Computed values

At the MACE-MPA-0 (machine-learned potential) level, Ni3HgAlGa (space group Pmmm) (-1% biaxial strain in the (001) plane) shows a cell volume per atom of 13 Å³/atom.